Simulation summary

r²SCAN+rVV10 with HSE06 band edges run on tetragonal CuAlS₂(110) on cubic KBr(110) finished: valence offset (film less substrate) = 1.44 eV, conduction offset (film less substrate) = -0.946 eV
r²SCAN+rVV10 with HSE06 band edges run on TiC(100)/single-layer WSSe (S side down) contact (remark: this method failed a lab check: a barrier's change between two contacts, against spectra) finished: electron barrier = 0.593 eV, hole barrier = 1.34 eV
r²SCAN+rVV10 run on film of rock-salt MgO(100) on tetragonal AgLaOS(102) finished: work of separation = 0.824 J/m², shortest distance across = 2.06 Å, interface dipole = -0.634 eV
r²SCAN+rVV10 with HSE06 band edges run on Cu(001)/Al₂O₃(0001) (corundum structure) interface finished: electron barrier = 4.88 eV [experiment: Cu on Al2O3 (amorphous): Schottky barrier for electrons = 3.6 eV (ALD film on (100) Si, not crystallized, internal photoemission)]